tetragonal Sc2HfZr4Ti [P4/mmm, tetragonal] by DFT-r2SCAN → size of the Zr NMR quadrupolar coupling CQ 4.75 MHz, highest Zr NQR frequency 1.26 MHz, electric field gradient Vzz at Ti -0.77 ×10²¹ V/m², asymmetry parameter of the electric field gradient at Ti 0.23, size of the Ti NMR quadrupolar coupling CQ 4.62 MHz, highest Ti NQR frequency 0.984 MHz
monoclinic C12H12CdO6 [C2/c, monoclinic] by r2SCAN+rVV10 → electron effective mass in a direction tilted 3 degrees from the c axis 2.9 m_0, electron effective mass along the b axis 6.5 m_0, conduction-band effective mass 3° off the bc-plane normal 17 m_0
monoclinic C6H16Cl2N2 [P21/c, monoclinic] by r2SCAN+rVV10 → electron band mass 1.40 m_0
K2Na2NpO4 [C2/m] by r2SCAN+U → Np atomic magnetic moment μ(Np) 2.60 Bohr magnetons
hexagonal MgAgIn [P-6m2, hexagonal] by DFT-r2SCAN → average Bader charge of Mg 1.55 e, average Bader charge of Ag -0.89 e, average Bader charge of In -0.67 e
triclinic C12H16F4O4 [P-1, triclinic] by r2SCAN+rVV10 → second-order elastic constant C45 2.2 GPa, second-order elastic constant C46 -0.7 GPa, second-order elastic constant C56 0.2 GPa
monoclinic sodium hydrosulfide (NaSH) [P21/m, monoclinic] by DFT-r2SCAN → effective hole mass 13° away from the [10−1] direction 0.91 m_0, mh* along b 1.6 m_0, effective hole mass 10° away from the [101] direction 2.5 m_0
cubic SrIrAs [P213, cubic] by DFT-r2SCAN (remark: metallic, and in good metals electrons carry most of the heat) → K/μ 3.65, longitudinal acoustic velocity 3.87 km/s, sound velocity vT (shear mode) 1.73 km/s, average elastic wave velocity vm 1.96 km/s, Debye temperature (ΘD) 204 K, minimum lattice thermal conductivity 0.50 W/(m·K)